Formula & Symmetry & Case & Theory & Remark & Result \\
\hline
InBi & P4/nmm, No. 129 & +2.4% biaxial strain in the (110) plane & r2SCAN+D3(BJ) & doubtful: the k-mesh, or the interpolation on it, may be too coarse & DOS near EF (about ±0.2 eV) 0.238 states/eV per atom; Fermi velocity averaged over the Fermi surface 5.603 10⁵ m/s \\
CoAl4Ni2Cu & P4mm & - & GGA-PBEsol & - & DOS near EF (about ±0.2 eV) 0.358 states/eV per atom; near-EF spin polarization 10.35 %; GH 77.79 GPa; aggregate Young's modulus Y (VRH) 201.6 GPa; elastic stiffness c11 215.8 GPa; elastic stiffness c12 141.0 GPa \\
FeAgO4 & I-4, No. 82 & -0.8% biaxial strain in the (100) plane & r2SCAN meta-GGA & - & DOS near EF (about ±0.2 eV) 0.341 states/eV per atom; near-EF spin polarization 60.98 %; maximum local spin moment 1.101 μ_B \\
Co5CuAl4 & P4/mmm, No. 123 & - & GGA-PBEsol & - & DOS near EF (about ±0.2 eV) 0.732 states/eV per atom \\
MoW6 & C2/m, No. 12 & at 12 GPa & SCAN & - & DOS near EF (about ±0.2 eV) 0.441 states/eV per atom \\
ordered Ni2In0.5Ga2.5 & Cm, No. 8 & - & SOGGA & - & DOS near EF (about ±0.2 eV) 0.283 states/eV per atom \\
Mg2Sc2Li & I4/mmm, No. 139 & +3% biaxial strain in the (100) plane & MVS & doubtful: the average over energy may be far from the value at the Fermi level itself, and can even change the other way & DOS near EF (about ±0.2 eV) 0.770 states/eV per atom \\
VSnPtTe6 & Cm & - & DFT-LDA & - & DOS near EF (about ±0.2 eV) 0.722 states/eV per atom; near-EF spin polarization 35.44 %; maximum local spin moment 1.706 μ_B \\
V3IrN & Pm-3m, No. 221 & - & r2SCAN meta-GGA & - & DOS near EF (about ±0.2 eV) 0.748 states/eV per atom; GH 118.8 GPa; aggregate Young's modulus Y (VRH) 312.8 GPa; elastic stiffness c11 485.1 GPa; elastic stiffness c12 183.5 GPa; elastic stiffness c44 101.2 GPa \\
V5Se2 & I4/mmm, No. 139 & +3% shear strain between [100] and [001] & vdW-DF & - & DOS near EF (about ±0.2 eV) 0.916 states/eV per atom \\
ScPd6Bi & P4/mmm, No. 123 & - & DFT-LDA & - & DOS near EF (about ±0.2 eV) 0.313 states/eV per atom \\
CuCdGe2As4 & I-4, No. 82 & +2.4% biaxial strain in the (001) plane & GGA-PBEsol & doubtful: the average over energy may be far from the value at the Fermi level itself, and can even change the other way & DOS near EF (about ±0.2 eV) 0.464 states/eV per atom \\
TiZnGa & P63/mmc & - & PBEsol+SOC & - & DOS near EF (about ±0.2 eV) 0.420 states/eV per atom \\
T′-La2CuO4 & I4/mmm, No. 139 & +1.8% shear strain between [001] and [110] & r2SCAN meta-GGA & - & DOS near EF (about ±0.2 eV) 0.108 states/eV per atom; strain energy Es 0.680 meV per atom; stress in shear 0.843 GPa \\
AuCuTe & Cmcm & - & LAK & - & DOS near EF (about ±0.2 eV) 0.080 states/eV per atom \\
L12 CoPt3 & - & +1.5% uniaxial strain along [110] & GGA-PBEsol & doubtful & DOS near EF (about ±0.2 eV) 1.384 states/eV per atom; Fermi velocity averaged over the Fermi surface 3.307 10⁵ m/s; near-EF spin polarization -40.49 %; strain energy Es 2.794 meV per atom \\